Calculated properties

Ba5Sn2O9(1 0 1) surface [No. 5] by r²SCAN → ionization potential 2.7 eV